polar orthorhombic (Pca21) HfO2 with Si on 3.12% of the cation sites and uncompensated vacancies on 1.56% of the O sites, stress-free, one quasi-random Hf31SiO63 cell, uniform polarization reversal with oxygen crossing the cation planes, through Pbcm
functional: r²SCAN+rVV10
mean anion displacement relative to the cations: 0.727 Å
effective charge of an anion over its travel: -2.09 e

wurtzite Al0.67Sc0.33N with In on 2.08% of the cation sites, stress-free, one quasi-random Al31Sc16InN48 cell
functional: DFT (LDA)
longitudinal wave velocity along the c axis at constant electric displacement: 8.40 km/s

bare Ru(0001), (1-ethyl-1,4-cyclohexadiene)(ethylbenzene)ruthenium adsorbed on a full inhibitor layer of ethanol (bound by EtOH → C2H5O* + ½ H2; 5.7 per nm²), less one molecule per cell,, 1.57 nm² cell, gas at 10 Pa
functional: transition-state theory on rev-vdW-DF2//r²SCAN+rVV10
remark: not checked against measurements; the inhibitors move aside, over an unknown barrier; with estimated vibrations
log10 of the equilibrium fractional coverage of the molecular (non-dissociated) precursor state at 250 °C, ignoring its reactions: -10.7

calcium–zirconium neutral-atom pair in isolation, lowest electronic state identified
functional: scalar-relativistic r²SCAN
energy gap between the two lowest electronic configurations found at 1.3 Å: 0.84 eV
energy gap between the two lowest electronic configurations found at 1.4 Å: 0.80 eV
energy gap between the two lowest electronic configurations found at 1.5 Å: 0.60 eV
energy gap between the two lowest electronic configurations found at 1.6 Å: 0.44 eV
energy gap between the two lowest electronic configurations found at 1.8 Å: 0.16 eV
energy gap between the two lowest electronic configurations found at 2 Å: 0.25 eV

monoclinic (P21/c) ZrO2 with Al on 6.25% of the cation sites, compensating vacancies on 1.56% of the O sites and uncompensated vacancies on 1.56% of the O sites, stress-free, one quasi-random Zr30Al2O62 cell
functional: DFT (LDA)
remark: not checked against measurements
pseudocubic short-axis length: 5.083 Å
middle pseudocubic lattice parameter: 5.140 Å
longest pseudocubic axis: 5.228 Å

otherwise Cl-passivated Si(001)-(2 × 1) surface, reaction Si3H8(g) → SiH(SiH3)2* + H* (dissociative adsorption) at the two atoms of one dimer (bare Si and bare Si), 2.36 nm² supercell
functional: r²SCAN+rVV10
remark: not checked against measurements
adsorption energy E_ads of the reactant (negative = exothermic): -0.76 eV
relative energy of the product (non-interacting reactants taken as zero): -2.59 eV

monoclinic ZrO₂, space group P21/c, doped with yttrium (6.25% of cation sites) and containing 1.56% compensating oxygen vacancies, zero external stress, random alloy modelled by one Zr₃₀Y₂O₆₃ SQS
functional: DFT-PBEsol
remark: not checked against measurements
energy above the polar orthorhombic phase (Pca2_1): -43.8 meV per formula unit

gaseous V(O)Me, name: methyloxovanadium
functional: PBE0-D3(BJ)//ωB97X-D3(BJ)
remark: the singlet is spin-contaminated, so the true gap is probably about twice this
singlet–triplet electronic energy gap (E_S − E_T): 0.36 eV

single Ir adatom on W(110) with both in-plane lattice constants reduced by 3%
functional: r²SCAN+rVV10
closest W separation at the energetically most favourable adsorption site: 2.43 Å
vertical distance above the outermost atom of the clean surface, at the minimum-energy site: 1.87 Å
atoms-in-molecules (AIM) charge at the lowest-energy site: -0.85 e
adatom local spin magnetic moment, magnitude, by Hirshfeld analysis at the energetically most favourable site: 0.00 μB

SiH2(NMe2)2 adsorbed on bare anatase TiO2(101), undissociated, 0.86 molecules/nm²
functional: r²SCAN+rVV10
remark: partly dissociated, with a bond stretched by over 18%
net Bader charge of the adsorbate: 0.38 e
vacuum level shift upon adsorption: -0.67 eV

HCl on the fully Ge–H terminated Ge(111) surface, undissociated, 0.80 molecules/nm²
functional: ωB97M-V//r²SCAN+rVV10
remark: not checked against measurements
binding energy to the surface (negative if bound): -0.13 eV

glassy InGaZnO₄, In atom (bonded to 4 O; to 5 O without the defect; 2.80 Å from the defect) at an O vacancy holding one H (charge +1; as H on metal; the missing O was bonded to 2 In, 1 Ga and 1 Zn; nearest metals Ga at 1.7 Å, In at 2.4 Å, Zn at 2.6 Å, In at 2.8 Å and Zn at 3.2 Å)
functional: DFT (r2SCAN)
remark: not checked against measurements; a learned potential made the glass; without the cell's charged background, about 0.2 eV higher per unit of positive charge; with the core hole its sign may differ
In 1s binding energy shift without final-state effects, relative to the In average in the defect-free film: -0.21 eV
initial-state In 1s core-level binding energy shift relative to the same atom in the defect-free structure: 0.03 eV

alpha-Al2O3 in R-3c, interstitial Co, net spin 2 μB at charge +3 and 3 μB at charge +2, in a metastable form at charge +3
functional: hybrid DFT (HSE06)
remark: a lower electronic state was found; such barriers missed their lab check, and real ones can be far lower
classical h⁺ capture barrier (CCD curve crossing, q_initial = +2): 0.02 eV
Marcus barrier height for hole trapping at the defect with charge +2: 0.03 eV

precursor complex for gas-phase conversion of Al(CH₃)₃ and Si(O)(OSiH₃)₃ into Al(CH₂)(CH₃)₂ and Si(OH)(OSiH₃)₃, doublet; second reactant: a molecular model of a non-bridging oxygen, which is an Si-O radical; surface modeled: silica
functional: ωB97X-D3(BJ)
length of the C–H bond that is cleaved in the reaction: 1.09 Å
carbon-hydrogen bond order from Mayer analysis for the bond that the reaction breaks: 0.94
d(O–H) for the bond formed by the reaction: 3.04 Å
O-H Mayer bond order (bond formed by the reaction): 0.00

P42/nmc tetragonal Hf₀.₅Zr₀.₅O₂, Lu on 6.25% of cation sites, compensating O vacancies on 1.56% of O sites, lattice-matched to the polar phase's (001) plane under -2% biaxial strain, own minimum-energy orientation, cation disorder from a single Hf₁₅Zr₁₅Lu₂O₆₃ SQS
functional: DFT (r2SCAN)
remark: not checked against measurements
⟨ε_∞⟩: 4.87

AlI₃* dissociation to AlI₂* + I* over Cu-precovered (21.9 nm⁻²), Al-terminated θ-CuAl₂(001), surface cell area 1.46 nm²
functional: RPBE//rev-vdW-DF2
remark: the layer has a lower arrangement that the search missed; the surface itself rearranges; the layer rearranges into a lower form than its reference; the layer is metastable; no saddle was found on the path; a reactant or product has no intact minimum; the clean surface's value is doubtful; further bonds break past the saddle
difference in the proposed energy profile's maximum, precovered minus clean surface, with the gas phase as energy zero: 0.36 eV

amorphous HfO₂ with 6.7 OH/nm², methoxo(methyl)bis(methylcyclopentadienyl)hafnium adsorbed on a full inhibitor layer of acetic acid (bound by AcOH + OH* → C2H3O2* + H2O; 6.7 per nm²), 1.19 nm² supercell
functional: transition-state theory on optB88-vdW//r²SCAN+rVV10
remark: not checked against measurements; one patch of a glass that a learned potential made; with estimated vibrations
Arrhenius activation energy for molecular desorption (250 °C): 1.04 eV
log10(k_des/s⁻¹) for molecular desorption at 150 °C: 6.4
log10(k_des/s⁻¹) for molecular desorption at 250 °C: 8.8
log10(k_des/s⁻¹) for molecular desorption at 350 °C: 10.4

gas-phase reaction Al(CH3O)(CH3)2 → Al(CH3O) + C2H6
functional: rev-vdW-DF2//PBE0-D3(BJ)
remark: not checked against measurements
Δ_rH(298 K): 90.5 kJ mol⁻¹

bare Mo(110) slab, reaction GaMe3 → GaMe2* + Me* (GaMe3 = trimethylgallium), 1.12 nm² supercell, gas pressure 10 Pa
functional: transition-state theory on rev-vdW-DF2//r²SCAN+rVV10
remark: this method missed its lab check on sticking probabilities; a lower, reacted state exists; an upper limit; no saddle was found
log10 γ (γ = reaction probability per collision) at 250 °C: 0.0

Ir(EtCp)(cod) adsorbed on Si-terminated IrSi(011) (axes b < a < c), cod: 1,5-cyclooctadiene
functional: r²SCAN+rVV10//rev-vdW-DF2
remark: the same calculation in rev-vdW-DF2 missed its lab check
ΔE_ads (negative for stable adsorption): -1.65 eV
formation energy relative to Ir(s), CH₄(g) and H₂(g): 15.62 eV

Rh(C₂H₄)₂(acac)/Rh(211) adsorption system, acac: acetylacetonate
functional: detailed balance with unit sticking on rev-vdW-DF2
remark: this method missed its lab check on binding energies
log₁₀ of the desorption rate coefficient in s⁻¹ at 200 °C: -10.0
log₁₀ of the desorption rate coefficient in s⁻¹ at 300 °C: -4.9
log₁₀ of the desorption rate coefficient in s⁻¹ at 400 °C: -1.3

CoSi (cobalt monosilicide) in P2₁3, no. 198, random distribution of silicon vacancies, 24% of Si sites or 12.0 defects per 100 total sites, initial magnetic moments parallel
functional: DFT-PBEsol
approx. Co share of PDOS(E_F): 97 %
approx. Si share of PDOS(E_F): 3 %

non-crystalline HfO₂ layer over a non-crystalline In₃GaZn₂O₈ underlayer, O atom (bonded to 1 Ga at 1.91 Å, 1 In at 2.16 Å and 1 Hf at 2.27 Å; 2.9 Å from the defect's centre; 2.1 Å into the amorphous In3GaZn2O8 from the interface) at N on O's site with added H (charge 0; 2.4 Å into the amorphous In3GaZn2O8 from the interface) in a stack
functional: HSE06 ΔSCF
remark: atoms' shifts narrowly missed their lab check; one small model of the interface; a lower structure may be missing
O 1s core-level shift relative to the same atom in the defect-free structure: 0.03 eV

amorphous Ga-Zn oxide (Ga:Zn = 1:1), H atom (neighbours Zn at 1.72 Å (which has 4 O), Zn at 1.76 Å (4 O); nearest O at 2.52 and 2.59 Å) at interstitial H (charge -1; as H on metal; nearest metals Zn at 1.7 Å, Zn at 1.8 Å, Ga at 2.5 Å, Zn at 3.1 Å and Ga at 3.3 Å)
functional: HSE06 on r²SCAN geometries
remark: such values missed their lab check, which had only other elements; a learned potential made the glass; usually not the lowest form at this charge; the sign means little, as η is near 1
²H quadrupole coupling C_Q (eQV_zz/h): 0.042 MHz
quadrupolar asymmetry parameter η_Q: 0.92